DFT results

| formula | space group | case | functional | remark | result |
|---|---|---|---|---|---|
| PtSn2 | P21/c | (010) slab, 13.1 Å thick film | HISS | - | work function Φ 4.28 eV |
| Ga4Al3Sb7 | R3 | neutral Sb vacancy (next to 2 Al and 2 Ga), 28-atom cell, from the pure elements | r2SCAN+rVV10 | doubtful: it includes the strain energy of another functional's geometry | formation energy 3.72 eV |
| YPt2Pd3 | C2/m | Ir_Pt (next to 6 Pd and 6 Pt), on 1 of 12 sublattice sites | PET-OMat-S (machine-learned potential) | - | energy of substitution 0.56 eV |
| RbNa2AcI6 | R3 | - | DFT (PBEsol) | - | theoretical widest gap in the density of states around EF 3.873 eV; theoretical energy gap between occupied and unoccupied states 3.873 eV |
| trimanganese silicide | Pmmn | (100) slab, 4.1 Å thick film | HISS | - | N(E) within ~0.2 eV of EF 0.398 states/eV per atom; spin polarization near the Fermi level -29.92 %; max. atomic spin moment ms 3.857 μ_B |
| PuRuB4 | Cmmm | W_Pu, on 1 of 4 sublattice sites | r2SCAN meta-GGA | not the ground state | N(E) within ~0.4 eV of EF 0.415 states/eV per atom; spin polarization near the Fermi level 33.42 %; net spin magnetic moment per cell 13.21 μ_B; max. atomic spin moment ms 4.208 μ_B |
| LaHfAu2Ga2 | Amm2 | Vac_Au^{×}, supercell size: 24 atoms, reference: pure elements | AM05 | doubtful: it includes the strain energy of another functional's geometry | formation energy 2.37 eV |
| CuZn2Al | Pmmn | - | MACE-MPA-0 (machine-learned potential) | without LO-TO splitting | highest-frequency Γ mode without LO–TO splitting 253 cm⁻¹ |